[r2SCAN ΔSCF on HSE06 geometries] bilayer model 2 of a-SiO2 on top of a-InGaZnO4, O atom (bonded to 1 Zn at 1.91 Å and 2 In at 2.10 to 2.23 Å; 2.7 Å from the defect's centre; 1.5 Å into the amorphous InGaZnO4 from the interface) at Cu on Ga's site with added H (charge 0; spin moment 1 μB; 3.6 Å into the amorphous InGaZnO4 from the interface) in a stack (remark: atoms' shifts narrowly missed their lab check; one small model of the interface; the mean of any spin-split line; a lower structure may be missing): ΔEB(O 1s) referenced to the average line position inside the a-InGaZnO4 layer without the defect = -0.56 eV
[PBEsol ΔSCF on r2SCAN+rVV10 geometries] hydroxylated wurtzite ZnO(0001), with 5.6 bridging OH per nm², O atom (in HO2; bonded to H and O, and to Zn of the surface; accepting an H bond from O, donating an H bond to O) of reacted H2O2 (split into HO2 (on Zn) and H (on O)), coverage 0.92 per nm² (remark: not checked against measurements; the slab has an unscreened polarization field; other products may be lower): O 1s XPS chemical shift vs. O bonded to both H and O in the free H2O2 molecule = -5.25 eV
[r2SCAN ΔSCF] amorphous indium zinc oxide with an atomic In:Zn ratio of 5:1, O atom (neighbours Zn at 2.03 Å (which has 4 O), In at 2.15 Å (6 O), In at 2.15 Å (6 O), In at 2.39 Å (6 O)), melt-quench model no. 4, without defects (remark: not checked against measurements; a learned potential made the glass): O 1s core-level shift (CLS) from the mean O binding energy in the pristine film = -0.19 eV
[HSE06 ΔSCF on r2SCAN geometries] cubic Y2O3 in Ia-3, Zr on Y's site next to a vacancy of O, charge +1, on the Y site with 6 O at 2.25 to 2.33 Å, atom: O with 1 Zr at 2.08 Å and 3 Y at 2.33 to 2.39 Å, 2.1 Å from the defect (remark: such values missed their lab check): O 1s core-level shift (CLS) referenced to the ideal bulk crystal = 0.58 eV
[HSE06 ΔSCF] a-Al2O3 on a-SiO2, O atom (bonded to 2 Al at 1.68 to 1.70 Å with an angle of 164°; 3.0 Å from the defect's centre; 4.8 Å into the amorphous Al2O3 from the interface) at an O vacancy with added 2 H (charge 0; 2.2 Å into the amorphous Al2O3 from the interface) in a stack (remark: atoms' shifts narrowly missed their lab check; one small model of the interface): ΔEB(O 1s) referenced to the average line position inside the a-Al2O3 layer without the defect = -1.26 eV
[HSE06 ΔSCF] Al2O3 on As-terminated In0.5Ga0.5As(001), O atom (bonded to 2 Al at 1.69 to 1.70 Å with an angle of 137°; 3.1 Å from the defect's centre; 1.4 Å into the amorphous Al2O3 from the interface) at an O vacancy (charge 0; 1.0 Å into the amorphous Al2O3 from the interface) in a stack (remark: atoms' shifts narrowly missed their lab check; one small model of the interface; the alloy is an ordered stand-in; includes a wider rearrangement of the stack): ΔEB(O 1s) referenced to the average line position inside the a-Al2O3 layer without the defect = -2.13 eV
[r2SCAN ΔSCF] amorphous gallium zinc oxide with an atomic Ga:Zn ratio of 2:1, O atom (neighbours Ga at 1.90 Å (which has 4 O), Ga at 1.91 Å (4 O), Ga at 1.93 Å (4 O); 2.78 Å from the defect) at an O vacancy (charge 0; the missing O was bonded to 2 Ga and 1 Zn; nearest metals Ga at 1.7 Å, Zn at 1.7 Å, Ga at 2.4 Å, Ga at 3.2 Å and Ga at 3.5 Å) (remark: not checked against measurements; a learned potential made the glass): O 1s core-level shift (CLS) from the mean O binding energy in the pristine film = 0.84 eV
[r2SCAN ΔSCF on r2SCAN+rVV10 geometries] bare Cu(100), O atom (bonded to N) of intact adsorbed NO, coverage 0.99 per nm² (remark: not checked against measurements): EB(O 1s) + Φ(adsorbate-free surface) − EB(O 1s of O bonded to 2 H in gas-phase H2O) = -5.30 eV, initial-state O 1s binding energy shift (vs. O bound to 2 H in gaseous H2O, work function of the adsorbate-free surface added) = 1.42 eV, final-state (FS) term of the O 1s CLS (ref. O bound to 2 H in H2O gas, adsorbate-free surface WF added) = -6.72 eV
[PBEsol ΔSCF on r2SCAN geometries] amorphous Al2O3 layer contacted on both sides by Pt(111), O atom (bonded to 5 Al at 1.97 to 2.13 Å; 4.7 Å into the amorphous Al2O3 from the electrode's outer plane) in a stack (remark: atoms' shifts narrowly missed their lab check; one small model of the interface; the shift's zero is unsure by a few tenths of an eV): O 1s XPS chemical shift referenced to the average binding energy of amorphous Al2O3 sites 3 to 5.5 Å from the metal = 0.29 eV, O 1s ΔBE (initial state only, vs. the a-Al2O3 average taken 3–5.5 Å from the metal) = 0.65 eV, O 1s final-state shift vs. the mean BE in a-Al2O3 at 3–5.5 Å from the metal = -0.36 eV
[LAK ΔSCF on r2SCAN geometries] amorphous indium gallium oxide with an atomic In:Ga ratio of 1:2, O atom (neighbours Ga at 2.02 Å (which has 5 O), Ga at 2.04 Å (5 O), In at 2.17 Å (5 O), In at 2.24 Å (5 O); 2.66 Å from the defect) at an O vacancy holding one H (charge -1; as H on metal; the missing O was bonded to 3 In and 1 Ga; nearest metals Ga at 1.8 Å, In at 2.2 Å, In at 2.4 Å, In at 2.7 Å and Ga at 2.8 Å) (remark: not checked against measurements; a learned potential made the glass; metals trap two of the electrons, and in HSE06 such forms are almost never as stable as charge +1; includes a lasting rearrangement of the glass; without the cell's charged background, about 0.2 eV higher per unit of positive charge): O 1s core-level shift (CLS) from the mean O binding energy in the pristine film = 0.42 eV
[HSE06 ΔSCF on r2SCAN geometries] a-In–Ga–Zn–O with cation ratio In:Ga:Zn = 2:1:3, O atom (of a hydroxyl; neighbours Zn at 1.94 Å (which has 4 O), Zn at 2.08 Å (4 O), Zn at 2.26 Å (5 O); H at 0.996 Å; 1.0 Å from the defect) at interstitial H (charge -1; as a hydroxyl; nearest metals Zn at 2.3 Å, Zn at 2.3 Å, Zn at 2.5 Å, Zn at 2.6 Å and Zn at 2.8 Å) (remark: a learned potential made the glass; metals trap two of the electrons, and in HSE06 such forms are almost never as stable as charge +1; includes a lasting rearrangement of the glass; without the cell's charged background, about 0.2 eV higher per unit of positive charge): O 1s core-level shift (CLS) from the mean O binding energy in the pristine film = 0.73 eV
[r2SCAN ΔSCF on r2SCAN+rVV10 geometries] α-cristobalite SiO2(101) slab with Si-H coverage of 4.9/nm², O atom (in HO2; bonded to H and O; donating an H bond to O) of reacted O3 (split into OH (with H from the slab, on Si) and HO2 (with H from the slab, on Si)), surface coverage 0.61 nm⁻² (remark: not checked against measurements; other products may be lower; less sure, as electrons probably drifted into a level that the hole pulls down): O 1s XPS binding-energy shift relative to O bonded to 2 O in O3 gas = -7.95 eV, final-state (screening) contribution to the O 1s core-level binding-energy shift relative to O bonded to 2 O in gaseous O3 = -1.49 eV
[r2SCAN ΔSCF] amorphous indium gallium oxide with an atomic In:Ga ratio of 1:1, O atom (neighbours Ga at 1.89 Å (which has 4 O), Ga at 1.92 Å (4 O), Ga at 1.97 Å (5 O); 2.43 Å from the defect) at an O vacancy holding one H (charge +1; as H on metal; the missing O was bonded to 3 Ga; nearest metals Ga at 1.7 Å, Ga at 2.0 Å, Ga at 2.3 Å, Ga at 3.3 Å and In at 3.5 Å) (remark: not checked against measurements; a learned potential made the glass; without the cell's charged background, about 0.2 eV higher per unit of positive charge): O 1s core-level shift (CLS) from the mean O binding energy in the pristine film = 1.04 eV
[PBEsol ΔSCF on r2SCAN geometries] ordered Hf0.5Zr0.5O2 in Pc, strontium-for-hafnium substitution next to a strontium-for-hafnium substitution, polar orthorhombic phase, Hf and Zr in alternate (001) planes, charge -2, atom: O with 1 O at 1.50 Å, 1 Zr at 2.11 Å, 2 Sr at 2.34 to 2.47 Å and 1 Hf at 2.81 Å, 2.3 Å from the defect (remark: such values missed their lab check; less sure, as charge may have moved towards the hole): O 1s XPS chemical shift vs. the equivalent site in the defect-free crystal = 2.19 eV, O 1s core-level shift with respect to the site-averaged pristine bulk value = 1.96 eV
[PBEsol ΔSCF on HSE06 geometries] amorphous Al2O3 on amorphous InGaZnO4, O atom (bonded to 1 H at 0.98 Å and 2 In at 2.11 to 2.20 Å; bonded to the added H; 4.1 Å into the amorphous InGaZnO4 from the interface) at C on O's site with added H (charge +7; 2.8 Å into the amorphous InGaZnO4 from the interface) in a stack (remark: atoms' shifts narrowly missed their lab check; one small model of the interface; includes a wider rearrangement of the stack; an unsure alignment; atoms move off their sites): O 1s BE shift vs. the same atom without the defect = 2.34 eV, initial-state O 1s binding energy shift relative to the same atom in the defect-free structure = 1.85 eV, core-hole screening contribution to the O 1s shift with respect to the same atom in the absence of the defect = 0.49 eV
[HSE06 ΔSCF] monoclinic HfO2(001) slab supported on non-crystalline SiO2, O atom (bonded to 3 Si at 1.79 to 1.80 Å; 4.9 Å from the defect's centre; 4.7 Å into the amorphous SiO2 from the interface) at an O vacancy (charge +2; 2.0 Å into the amorphous SiO2 from the interface) in a stack (remark: atoms' shifts narrowly missed their lab check; one small model of the interface; atoms move off their sites): O 1s BE shift vs. the same atom without the defect = 3.11 eV
[r2SCAN ΔSCF on HSE06 geometries] nitrided SiO2 film on the Si(001) substrate, O atom (bonded to 2 Si at 1.59 to 1.71 Å with an angle of 144°; 3.0 Å from the defect's centre; 1.6 Å into the amorphous SiO2 from the interface) at a regular Si-Si bond with added N (charge -1; 1.0 Å into the Si from the interface) in a stack (remark: atoms' shifts narrowly missed their lab check; one small model of the interface): O 1s BE shift vs. the same atom without the defect = -1.61 eV
[all-electron r2SCAN ΔSCF on r2SCAN+rVV10 geometries] gaseous acetone, O atom (bonded to C), gas phase, single molecule: ΔBE(O 1s) vs. gas-phase H2O (reference O bonded to 2 H) = -2.12 eV
[HSE06 ΔSCF] a-HfO2 on a-InGaZn4O7, O atom (bonded to 1 H at 0.97 Å, 1 Zn at 1.96 Å and 1 Hf at 2.18 Å; bonded to the added H; 0.7 Å into the amorphous InGaZn4O7 from the interface) at an O vacancy with added 2 H (charge +4; 2.0 Å into the amorphous InGaZn4O7 from the interface) in a stack (remark: atoms' shifts narrowly missed their lab check; one small model of the interface; includes a wider rearrangement of the stack; the passivant doesn't stay bonded at the defect): O 1s BE shift vs. the same atom without the defect = 2.41 eV
[HSE06 ΔSCF on r2SCAN+rVV10 geometries] bare m-HfO2(001) surface, O atom (bonded to N, and to 2 Hf of the surface) of intact adsorbed N2O, surface coverage 0.95 nm⁻² (remark: not checked against measurements; the surface is metastable, as it has a lower form): ΔBE(O 1s) vs. O bonded to N in N2O(g) = -3.57 eV
[HSE06 ΔSCF on r2SCAN geometries] amorphous In-Ga-Zn oxide (In:Ga:Zn = 4:2:3), O atom (neighbours Ga at 1.94 Å (which has 3 O), Zn at 2.03 Å (4 O), In at 2.19 Å (5 O), In at 2.25 Å (6 O); 3.37 Å from the defect) at an O vacancy holding one H (charge -1; as H on metal; the missing O was bonded to 1 In, 1 Ga and 2 Zn; nearest metals Zn at 1.6 Å, Ga at 1.7 Å, Zn at 2.0 Å, In at 2.6 Å and Zn at 3.2 Å) (remark: not checked against measurements; a learned potential made the glass; it may ionize in a larger cell; metals trap two of the electrons, and in HSE06 such forms are almost never as stable as charge +1; without the cell's charged background, about 0.2 eV higher per unit of positive charge): O 1s core-level shift (CLS) from the mean O binding energy in the pristine film = 0.10 eV
[HSE06 ΔSCF on r2SCAN geometries] α-Al2O3 in R-3c, hafnium-for-aluminum substitution next to a native oxygen interstitial, charge -1, atom: O with 3 Al at 1.87 to 2.01 Å, 1 Hf at 1.98 Å and 4 O at 2.14 to 2.42 Å, part of the defect (remark: such values missed their lab check): O 1s core-level shift (CLS) referenced to the ideal bulk crystal = -1.82 eV
[PBEsol ΔSCF on r2SCAN+rVV10 geometries] pristine aluminum (111) substrate, O atom (in OH; bonded to H, and to 2 Al of the surface) of the adsorbed product of the step H2O → OH* + H* (H2O dissociates at a bond to H), surface coverage 0.91 nm⁻² (remark: not checked against measurements; the product may have lower forms): EB(O 1s) + Φ(adsorbate-free surface) − EB(O 1s of O bonded to 2 H in gas-phase H2O) = -3.75 eV
[LAK ΔSCF on r2SCAN geometries] amorphous In-Ga oxide (In:Ga = 1:5), O atom (neighbours Ga at 1.84 Å (which has 4 O), Ga at 1.89 Å (4 O), Ga at 2.24 Å (5 O); 3.41 Å from the defect) at an O vacancy holding one H (charge +1; as H on metal; the missing O was bonded to 3 Ga; nearest metals Ga at 1.8 Å, Ga at 2.0 Å, Ga at 2.1 Å, Ga at 3.1 Å and Ga at 3.6 Å) (remark: not checked against measurements; a learned potential made the glass; without the cell's charged background, about 0.2 eV higher per unit of positive charge): O 1s core-level shift (CLS) from the mean O binding energy in the pristine film = 0.18 eV